DFT results

compound	system	theory	remark	maximum of the electron velocity–field curve at 600 K [10⁷ cm/s]	electric field to reach 90% of the maximum electron drift velocity at 600 K [kV/cm]	electron drift velocity v$_{d}$ (E = 100 kV/cm, T = 600 K) [10⁷ cm/s]	electron ⟨E⟩ at 100 kV/cm, 600 K [eV]	mean electron velocity over the first 50 nm of travel (E = 100 kV/cm, T = 600 K) [10⁷ cm/s]	MC-simulated electron mobility μ$_{n}$ along the applied field at T = 600 K [cm² V⁻¹ s⁻¹]
rock-salt magnesium sulfide	bands: hse06, direction: fastest, kelvin: 600, field: 100, length: 50, alpha: 0	ensemble Monte Carlo (on r²SCAN's valleys corrected by HSE06, with an input set by hand)	with an input chosen by hand	1.47	250	0.48	0.090	0.45	50